Computed values

With HSE06, we obtain for Mg3ZnAl in C2/m (remark: doubtful: it includes the strain energy of another functional's geometry) an enthalpy of formation of 0.0 eV atom⁻¹. With rev-vdW-DF2, we obtain for WMoPt4 in P4/mmm (remark: doubtful: it includes the strain energy of another functional's geometry) an enthalpy of formation of -0.3 eV atom⁻¹. Calculations on the H_i^{0} defect in HfTaC2 in #166 (28-atom cell, from the pure elements) with LDA (remark: doubtful: it includes the strain energy of another functional's geometry) yield an energy of formation of 1.2 eV. Calculations on the Ge_Ga defect (next to 6 Ga, 3 Nb and 3 V) in Nb3VGa2C2 in #156 (1 in 8) with HISS yield a N(E) within ~0.4 eV of E_F of 0.327 states/eV per atom. Calculations on the (100) surface of SrCu2Si2 in #139 (8.3 Å film) with SOGGA yield a N(E) within ~0.2 eV of E_F of 0.390 states/eV per atom. Calculations on the (100) surface of Ti6IrCo in I4/mmm (6.4 Å film) with PET-OMat-S (machine-learned potential) yield a specific surface energy of 1.7 J/m². Calculations on the (001) surface of PtCu2 in #141 (16.7 Å film) with HSE06 yield a N(E) within ~0.2 eV of E_F of 0.286 states/eV per atom. With MS1, we obtain for the (010) surface of Cd2STe in #26 (7.5 Å film) a conduction band minimum below the vacuum level of 4.0 eV. Calculations on a neutral Sc-on-Co antisite in Sc4RuCo in I422 (24-atom cell) with AM05 yield a N(E) within ~0.4 eV of E_F of 1.130 states/eV per atom. Calculations on Sr6SiGeN6 in #146 with GLLB-SC yield an electron effective mass of 1.07 m_0. Calculations on the P_Te defect (8-fold site) in Y7Co2Te2 in #44 (1 in 6) with vdW-DF3-opt2 (remark: doubtful: it includes the strain energy of another functional's geometry) yield a substitution energy E_sub of 0.0 eV. With r²SCAN+SOC, we obtain for the Si_Ge defect (site 2 of 3) in Sr2Pd3InGe4 in #21 (1 in 12) a N(E) within ~0.4 eV of E_F of 0.398 states/eV per atom. With PBEsol, we obtain for the V_Ba^{0} defect in BaPd3Ga4 in #123 (32-atom cell, from the pure elements) an energy of formation of 3.6 eV. With mTASK, we obtain for the V_As^{0} defect (site 2 of 4) in B5SbAs4 in #160 (30-atom cell) (remark: doubtful: the moment doesn't fit the electron count, so bands are partly filled on this k-mesh) a net spin magnetic moment per cell of 1.25 μB and a largest atomic spin magnetic moment of 0.330 μB. With r²SCAN+D3(BJ), we obtain for CdHgZn6Te3Se5 in Cm (remark: doubtful: it includes the strain energy of another functional's geometry) an enthalpy of formation of -0.6 eV atom⁻¹. With optB88-vdW, we obtain for Ba3Sr in #63 a N(E) within ~0.4 eV of E_F of 1.443 states/eV per atom. With HSE06, we obtain for the (100) surface of HfNi2Si2 in #129 (3.7 Å film) a computed E_g of 0.0 eV. With PBEsol, we obtain for the (100) surface of KNa2VO4 in #121 (11.5 Å film) a conduction band minimum below the vacuum level of 2.6 eV. With HSE12s, we obtain for Y3ScIn4 in #123 a computed E_g of 0.0 eV. With optB86b-vdW, we obtain for the Li_Mg defect (4-fold site) in Mg3BN3 (magnesium boronitride) in #123 (1 in 24) (remark: doubtful) a net spin magnetic moment per cell of 0.110 μB and a largest atomic spin magnetic moment of 0.012 μB. Calculations on the (11-20) surface of HfTi3Bi2P2 in #156 (9.2 Å film) with MACE-MPA-0 (machine-learned potential) yield a specific surface energy of 1.4 J/m². Calculations on the Pd_Pt^{0} defect (next to 1 Ni, 7 Pd and 4 Pt) in Pt4Pd3Ni in #12 (32-atom cell, from the pure elements) with PBEsol yield an energy of formation of 0.0 eV. Calculations on a neutral Al vacancy (site 3 of 3) in ScAl2N3 in P-6m2 (48-atom cell, from the pure elements) with r²SCAN+D3(BJ) (remark: doubtful: it includes the strain energy of another functional's geometry) yield an energy of formation of 7.9 eV. With SOGGA, we obtain for the C_i^{0} defect in ScPd2In7 in #139 (30-atom cell, from the pure elements) (remark: doubtful: it includes the strain energy of another functional's geometry) an energy of formation of 1.9 eV.